| Crystal | Space group | Case | Method | Remark | Result |
|---|---|---|---|---|---|
| carborundum | P6_3mc | (10-10)-oriented surface, Si atom 0.15 Å beneath the top atom of a 18.6 Å wurtzite slab, relaxed with 1×1 periodicity, cleaved between layers separated by 1.77 Å, Si and C exposed on each face | r2SCAN | - | outward relaxation relative to the bulk-terminated position -0.25 angstrom; in-plane shift Δr∥ from the bulk lattice site 0.11 angstrom; net Bader charge 2.53 e; shortest Si-C interatomic distance 1.725 angstrom |
| BN | F-43m | (111) surface, 18.8 Å slab, relaxed in the 1×1 cell, cut between atomic planes 1.56 Å apart, with B outermost on one side and N on the other, on the side cut with B outermost, for the N atom 2.49 Å below the outermost atom | r2SCAN | may depend on the slab's thickness; the slab has begun to turn into another phase | outward relaxation relative to the bulk-terminated position 0.03 angstrom; in-plane shift Δr∥ from the bulk lattice site 0.00 angstrom; net Bader charge -2.26 e; shortest N-B interatomic distance 1.556 angstrom; site-resolved magnetic moment 0.01 μB |
| Cu3Pd | Pm-3m | (111)-oriented surface, L1₂, 17.0 Å slab, relaxed 1×1 cell, cleaved between planes 2.12 Å apart, mixed Cu–Pd termination on both faces, Cu atom 0.07 Å below the top atom | r2SCAN | - | outward relaxation relative to the bulk-terminated position -0.04 angstrom; in-plane shift Δr∥ from the bulk lattice site 0.03 angstrom; net Bader charge 0.09 e; shortest Cu-Cu interatomic distance 2.548 angstrom |
| nickel disilicide | - | open [11-2] step on the (111) surface, C1 (fluorite) structure, no reconstruction, Si-Ni-Si-terminated terraces 13.3 Å wide on vicinal (597), single-height step, third-lowest step-edge energy in PBEsol at mid-point chemical potentials, minimum coordination 4 on Ni, 1 missing Si per step period, mean of the 7-coordinated Si atoms (neighbours within 2.80 Å) | PBEsol | - | outward displacement from the bulk position normal to the vicinal surface -0.03 angstrom; mean bond strain with respect to the bulk crystal -0.7 % |
| titanium(III) nitride | Fm-3m | open step along [11-2] on the Ti-terminated (111) surface, unreconstructed, step height one layer, (7 11 9) vicinal with 13.4 Å terraces, most stable edge termination (PBEsol, chemical potentials midway between pure-element limits), minimum-coordination atom Ti with 3 neighbours, 1 extra N atom per period beyond the crystal and its terraces, the Ti atom with 5 neighbours inside 2.53 Å | PBEsol | - | outward displacement from the bulk position normal to the vicinal surface -0.06 angstrom; mean bond strain with respect to the bulk crystal -1.4 %; mean energy of the filled d states (EF set to zero) -3.31 eV |
| titanium | P6_3/mmc | (10-11)-oriented surface, surface relaxed with 1×1 periodicity, 15.6 Å slab terminated at a 1.86 Å interplanar gap, Ti lying 0.40 Å inward of the highest surface atom | r2SCAN | in r2SCAN the structure is unstable, or nearly so, even before it's strained; r2SCAN probably overstates the clean faces' magnetism | outward relaxation relative to the bulk-terminated position -0.13 angstrom; in-plane shift Δr∥ from the bulk lattice site 0.03 angstrom; shortest Ti-Ti interatomic distance 2.789 angstrom; site-resolved magnetic moment 0.41 μB |
| TiO2 | P42/mnm | (111) surface, rutile-type structure, 15.3 Å slab, relaxed in the 1×1 cell, a corrugated cut whose sides interlock by 0.24 Å, with O outermost on both sides, on one of the slab's two faces, for the Ti atom 1.57 Å below the outermost atom | r2SCAN | may depend on the slab's thickness; the clean faces are a reconstruction, which may need heat to form | outward relaxation relative to the bulk-terminated position -0.30 angstrom; in-plane shift Δr∥ from the bulk lattice site 1.76 angstrom; net Bader charge 2.13 e; shortest Ti-O interatomic distance 1.605 angstrom |
| nickel | Fm-3m | A-type step on the (111) surface, unreconstructed monolayer-high step modeled by a (335) vicinal slab with 7.8 Å terraces, at the Ni site having 7 neighbors within a radius of 2.94 Å | PBEsol | - | outward displacement from the bulk position normal to the vicinal surface -0.11 angstrom; mean bond strain with respect to the bulk crystal -1.9 %; mean energy of the filled d states (EF set to zero) -1.67 eV; site-resolved magnetic moment 0.73 μB |
| cobalt disilicide | - | open [11-2] step on the (111) surface, fluorite structure, unreconstructed, Si-Co-Si trilayer-terminated terraces, single-layer step, vicinal (597) surface, terrace width 13.2 Å, most stable edge termination in PBEsol at mid-range chemical potentials, lowest-coordinated atom 5-fold Si, 1 excess Si per period relative to bulk and terraces, averaged over the 6-fold coordinated Si atoms (cutoff 2.76 Å) | PBEsol | - | outward displacement from the bulk position normal to the vicinal surface -0.11 angstrom; mean bond strain with respect to the bulk crystal -1.9 % |
| aluminium nitride | F-43m | (110)-oriented surface, 18.5 Å thick slab, relaxed (1×1) surface cell, cleaved between planes 1.54 Å apart, both surfaces terminated by Al and N, N atom 1.52 Å below the topmost atom | r2SCAN | - | outward relaxation relative to the bulk-terminated position 0.01 angstrom; in-plane shift Δr∥ from the bulk lattice site 0.01 angstrom; net Bader charge -2.41 e; shortest N-Al interatomic distance 1.86 angstrom |
| CaO | Fm-3m | (110) surface, 15.2 Å slab, relaxed in the 1×1 cell, cut between atomic planes 1.69 Å apart, with Ca and O outermost on both sides, for the outermost Ca atom | r2SCAN | - | outward relaxation relative to the bulk-terminated position -0.12 angstrom; in-plane shift Δr∥ from the bulk lattice site 0.00 angstrom; net Bader charge 1.51 e; shortest Ca-O interatomic distance 2.266 angstrom |
| copper dialuminide | I4/mcm | (100)-oriented surface, C16 structure, 18.0 Å slab, relaxed in the 1×1 cell, a cut that shares one atomic plane's atoms between the two sides, with Al outermost on both sides, on one of the slab's two faces, for the Al atom 1.58 Å below the outermost atom | r2SCAN | - | outward relaxation relative to the bulk-terminated position -0.01 angstrom; in-plane shift Δr∥ from the bulk lattice site 0.06 angstrom; net Bader charge 1.22 e; shortest Al-Cu interatomic distance 2.475 angstrom |
| Al | Fm-3m | kink in the B step (close-packed, with a triangular microfacet) on the (111) surface, unreconstructed, from the vicinal (17 19 9) surface with kinks 12.8 Å apart and terraces 8.2 Å wide, mean over the Al atoms with 11 neighbours within 3.41 Å | PBEsol | - | outward displacement from the bulk position normal to the vicinal surface 0.08 angstrom; mean bond strain with respect to the bulk crystal 0.2 % |
| metallic rhodium | Fm-3m | (211)-oriented surface, surface relaxed with 1×1 periodicity, 15.5 Å slab terminated at a 0.78 Å interplanar gap, Rh lying 1.37 Å inward of the highest surface atom | r2SCAN | r2SCAN probably overstates the clean faces' magnetism | outward relaxation relative to the bulk-terminated position 0.04 angstrom; in-plane shift Δr∥ from the bulk lattice site 0.01 angstrom; net Bader charge -0.03 e; shortest Rh-Rh interatomic distance 2.636 angstrom |
| cobalt metal | P6_3/mmc | step edge parallel to [0001] between (10-10) terraces, average over 10-fold coordinated Co atoms (cutoff 2.92 Å) on the unreconstructed (4-1-30) vicinal surface, monolayer-high steps, 8.6 Å wide terraces with closely spaced top two planes, PBEsol minimum-energy edge termination with 7-fold coordinated Co as its least coordinated atom | PBEsol | - | outward displacement from the bulk position normal to the vicinal surface 0.01 angstrom; mean bond strain with respect to the bulk crystal -0.5 %; mean energy of the filled d states (EF set to zero) -2.17 eV; site-resolved magnetic moment 1.67 μB |
| wolfram | Im-3m | step edge parallel to [010] between (100) terraces, unreconstructed monolayer-high step modeled by a (501) vicinal slab with 7.9 Å terraces, at the W site having 9 neighbors within a radius of 3.28 Å | PBEsol | - | outward displacement from the bulk position normal to the vicinal surface -0.18 angstrom; mean bond strain with respect to the bulk crystal -2.1 %; mean energy of the filled d states (EF set to zero) -2.11 eV |
| Rh2Si | Pnma | (100)-oriented surface, Co2Si-type structure, axes b < a < c, 16.4 Å slab, relaxed in the 1×1 cell, cut between atomic planes 0.72 Å apart, with Rh outermost on both sides, on one of the slab's two faces, for the Si atom 0.98 Å below the outermost atom | r2SCAN | - | outward relaxation relative to the bulk-terminated position 0.10 angstrom; in-plane shift Δr∥ from the bulk lattice site 0.12 angstrom; net Bader charge 1.06 e; shortest Si-Rh interatomic distance 2.372 angstrom |
| boron monoarsenide | F-43m | (111)-oriented surface, relaxed 1×1 slab with B and As terminations, thickness 19.3 Å, interlayer spacing at the cut 2.07 Å, outermost B of the B-terminated surface | r2SCAN | may depend on the slab's thickness | outward relaxation relative to the bulk-terminated position -0.22 angstrom; in-plane shift Δr∥ from the bulk lattice site 0.00 angstrom; net Bader charge 0.22 e; shortest B-As interatomic distance 1.999 angstrom; site-resolved magnetic moment 0.32 μB |
| platinum | Fm-3m | open [11-2] step on the (111) surface, unreconstructed monolayer-high step modeled by a (243) vicinal slab with 8.3 Å terraces, at the Pt site having 11 neighbors within a radius of 3.32 Å | PBEsol | - | outward displacement from the bulk position normal to the vicinal surface 0.10 angstrom; mean bond strain with respect to the bulk crystal 0.4 %; mean energy of the filled d states (EF set to zero) -3.11 eV |